Calculated properties

C36 Laves phase TiCr2 was studied in DFT-r2SCAN, where its absorption cross section per unit volume of a small sphere in water from 400 to 700 nm equals 9.4 μm²/μm³ and its absorption cross section per unit volume of a small sphere in water from 700 to 1350 nm equals 2.4 μm²/μm³.

AuZnGa [F-43m, No. 216] was studied in DFT-r2SCAN, where its absorption cross section per unit volume of a small sphere in water from 400 to 700 nm equals 20 μm²/μm³ and its absorption cross section per unit volume of a small sphere in water from 700 to 1350 nm equals 1.7 μm²/μm³.

Within DFT-r2SCAN, CuAgZn4 [P4/mmm, No. 123] is found to have an absorption cross section per unit volume of a small sphere in water from 400 to 700 nm of 12 μm²/μm³ and an absorption cross section per unit volume of a small sphere in water from 700 to 1350 nm of 3.6 μm²/μm³.

Y4Ir2In5 [P2/m] was studied in DFT-r2SCAN, where its absorption cross section per unit volume of a small sphere in water from 400 to 700 nm equals 21 μm²/μm³ and its absorption cross section per unit volume of a small sphere in water from 700 to 1350 nm equals 4.5 μm²/μm³.

Within DFT-r2SCAN, Mg2Ni2AuZn5 [P4/mbm, No. 127] is found to have an absorption cross section per unit volume of a small sphere in water from 400 to 700 nm of 15 μm²/μm³ and an absorption cross section per unit volume of a small sphere in water from 700 to 1350 nm of 3.4 μm²/μm³.

YMgNi4 [F-43m] was studied in DFT-r2SCAN, where its absorption cross section per unit volume of a small sphere in water from 400 to 700 nm equals 22 μm²/μm³ and its absorption cross section per unit volume of a small sphere in water from 700 to 1350 nm equals 4.0 μm²/μm³.

TaFe4Co [F-43m, No. 216] was studied in DFT-r2SCAN, where its absorption cross section per unit volume of a small sphere in water from 400 to 700 nm equals 13 μm²/μm³ and its absorption cross section per unit volume of a small sphere in water from 700 to 1350 nm equals 3.7 μm²/μm³.

Ca3Ag8Zn [R3m] was studied in DFT-r2SCAN, where its absorption cross section per unit volume of a small sphere in water from 400 to 700 nm equals 38 μm²/μm³ and its absorption cross section per unit volume of a small sphere in water from 700 to 1350 nm equals 2.8 μm²/μm³.

Within DFT-r2SCAN, Al [Im-3m] is found to have an absorption cross section per unit volume of a small sphere in water from 400 to 700 nm of 1.3 μm²/μm³ and an absorption cross section per unit volume of a small sphere in water from 700 to 1350 nm of 0.43 μm²/μm³.

WRhIr [P21/m, No. 11] was studied in DFT-r2SCAN, where its absorption cross section per unit volume of a small sphere in water from 400 to 700 nm equals 6.7 μm²/μm³ and its absorption cross section per unit volume of a small sphere in water from 700 to 1350 nm equals 3.1 μm²/μm³.

Within DFT-r2SCAN, Ag2SbAsS4 [Imma, No. 74] is found to have an absorption cross section per unit volume of a small sphere in water from 400 to 700 nm of 6.1 μm²/μm³ and an absorption cross section per unit volume of a small sphere in water from 700 to 1350 nm of 1.1 μm²/μm³.

Within DFT-r2SCAN, Rh2AuAl3 [P4/mmm] is found to have an absorption cross section per unit volume of a small sphere in water from 400 to 700 nm of 23 μm²/μm³ and an absorption cross section per unit volume of a small sphere in water from 700 to 1350 nm of 4.7 μm²/μm³.

Within DFT-r2SCAN, Pd5Zn2 [C2/c, No. 15] is found to have an absorption cross section per unit volume of a small sphere in water from 400 to 700 nm of 18 μm²/μm³ and an absorption cross section per unit volume of a small sphere in water from 700 to 1350 nm of 4.2 μm²/μm³.

PtZn8Ga2 [C2/m, No. 12] was studied in DFT-r2SCAN, where its absorption cross section per unit volume of a small sphere in water from 400 to 700 nm equals 8.4 μm²/μm³ and its absorption cross section per unit volume of a small sphere in water from 700 to 1350 nm equals 2.3 μm²/μm³.

KGe2Cl6 [C2/m, No. 12] was studied in r2SCAN+rVV10, where its absorption cross section per unit volume of a small sphere in water from 400 to 700 nm equals 24 μm²/μm³ and its absorption cross section per unit volume of a small sphere in water from 700 to 1350 nm equals 1.4 μm²/μm³.

In3SnBi2 [C2/c, No. 15] was studied in r2SCAN+rVV10, where its absorption cross section per unit volume of a small sphere in water from 400 to 700 nm equals 7.1 μm²/μm³ and its absorption cross section per unit volume of a small sphere in water from 700 to 1350 nm equals 2.2 μm²/μm³.

ErFe6Ge6 [P6/mmm] was studied in DFT-r2SCAN, where its absorption cross section per unit volume of a small sphere in water from 400 to 700 nm equals 12 μm²/μm³ and its absorption cross section per unit volume of a small sphere in water from 700 to 1350 nm equals 4.5 μm²/μm³.

Within DFT-r2SCAN, Ni2Ga [C2/m, No. 12] is found to have an absorption cross section per unit volume of a small sphere in water from 400 to 700 nm of 22 μm²/μm³ and an absorption cross section per unit volume of a small sphere in water from 700 to 1350 nm of 4.2 μm²/μm³.

Within DFT-r2SCAN, Ba2Au4In2Ga [I4/mmm, No. 139] is found to have an absorption cross section per unit volume of a small sphere in water from 400 to 700 nm of 26 μm²/μm³ and an absorption cross section per unit volume of a small sphere in water from 700 to 1350 nm of 4.9 μm²/μm³.

AgSF [P-1] was studied in DFT-r2SCAN, where its absorption cross section per unit volume of a small sphere in water from 400 to 700 nm equals 36 μm²/μm³ and its absorption cross section per unit volume of a small sphere in water from 700 to 1350 nm equals 6.1 μm²/μm³.

Ba3Sb2F [Cmcm, No. 63] was studied in r2SCAN+rVV10, where its absorption cross section per unit volume of a small sphere in water from 400 to 700 nm equals 10 μm²/μm³ and its absorption cross section per unit volume of a small sphere in water from 700 to 1350 nm equals 8.3 μm²/μm³.

Within DFT-r2SCAN, Sc4Ru3Ga [R-3m] is found to have an absorption cross section per unit volume of a small sphere in water from 400 to 700 nm of 15 μm²/μm³ and an absorption cross section per unit volume of a small sphere in water from 700 to 1350 nm of 5.9 μm²/μm³.

La2PtAuZn4 [Amm2, No. 38] was studied in DFT-r2SCAN, where its absorption cross section per unit volume of a small sphere in water from 400 to 700 nm equals 17 μm²/μm³ and its absorption cross section per unit volume of a small sphere in water from 700 to 1350 nm equals 6.0 μm²/μm³.

Within DFT-r2SCAN, SrScB12 [P4/mmm] is found to have an absorption cross section per unit volume of a small sphere in water from 400 to 700 nm of 11 μm²/μm³ and an absorption cross section per unit volume of a small sphere in water from 700 to 1350 nm of 10 μm²/μm³.

Within DFT-r2SCAN, Nb3Au2 [I4/mmm, No. 139] is found to have an absorption cross section per unit volume of a small sphere in water from 400 to 700 nm of 14 μm²/μm³ and an absorption cross section per unit volume of a small sphere in water from 700 to 1350 nm of 4.2 μm²/μm³.

MgFe4P12 [Im-3, No. 204] was studied in DFT-r2SCAN, where its absorption cross section per unit volume of a small sphere in water from 400 to 700 nm equals 4.5 μm²/μm³ and its absorption cross section per unit volume of a small sphere in water from 700 to 1350 nm equals 2.5 μm²/μm³.

IrPtZn6 [Fmmm, No. 69] was studied in DFT-r2SCAN, where its absorption cross section per unit volume of a small sphere in water from 400 to 700 nm equals 16 μm²/μm³ and its absorption cross section per unit volume of a small sphere in water from 700 to 1350 nm equals 4.2 μm²/μm³.

Ca6Pt5 [Immm] was studied in DFT-r2SCAN, where its absorption cross section per unit volume of a small sphere in water from 400 to 700 nm equals 31 μm²/μm³ and its absorption cross section per unit volume of a small sphere in water from 700 to 1350 nm equals 4.9 μm²/μm³.

LaNiAs2 [I-4m2, No. 119] was studied in DFT-r2SCAN, where its absorption cross section per unit volume of a small sphere in water from 400 to 700 nm equals 16 μm²/μm³ and its absorption cross section per unit volume of a small sphere in water from 700 to 1350 nm equals 7.8 μm²/μm³.

Within DFT-r2SCAN, Ta2WFe [Fm-3m, No. 225] is found to have an absorption cross section per unit volume of a small sphere in water from 400 to 700 nm of 9.7 μm²/μm³ and an absorption cross section per unit volume of a small sphere in water from 700 to 1350 nm of 3.2 μm²/μm³.

Within DFT-r2SCAN, LaRhGa6 [P4/mmm, No. 123] is found to have an absorption cross section per unit volume of a small sphere in water from 400 to 700 nm of 14 μm²/μm³ and an absorption cross section per unit volume of a small sphere in water from 700 to 1350 nm of 5.5 μm²/μm³.

LaNiBC [P4/nmm, No. 129] was studied in DFT-r2SCAN, where its absorption cross section per unit volume of a small sphere in water from 400 to 700 nm equals 18 μm²/μm³ and its absorption cross section per unit volume of a small sphere in water from 700 to 1350 nm equals 6.8 μm²/μm³.